First-principles data

With LDA, we obtain for MnGa$_2$S$_4$ (R3m) a net magnetic moment of 0.60 μB per atom. With r2SCAN+D3(BJ), we obtain for the (010) facet of Sc$_2$V$_2$O$_7$ (C2/m) (film thickness 13.3 Å) a net magnetic moment of 0.18 μB per atom. Calculations on the (11-20) surface of CoCu2Al3 (P3m1) (4.1 Å film) with PBEsol (remark: doubtful) yield a net magnetic moment of 0.22 μB per atom. Calculations on the (110) surface of CoNiZnGe (F-43m) (8.1 Å film) with HSE12s yield a net magnetic moment of 0.46 μB per atom.